YCl3 in C2/m, monoclinic was studied in PET-OMATPES (a learned potential that was trained on r2SCAN), at its own relaxed structure and not DFT's, where its formation energy equals -2.62 eV/atom. Measurements on YCl3 (C2/m) find a formation enthalpy of -1000 kJ/mol (single crystal, 298 K). Within rVV10, Heusler Rh2MnSn in Fm-3m, cubic is found to have a formation energy of -0.35 eV/atom. Within vdW-DF3-opt2, ZrSiS in P4/nmm, tetragonal is found to have a formation energy of -1.33 eV/atom. Within vdW-DF3-opt2, La3Ni in Pnma, orthorhombic is found to have a formation energy of -0.20 eV/atom. When it is measured, the formation enthalpy is -52.1 kJ/mol, or -0.135 eV/atom.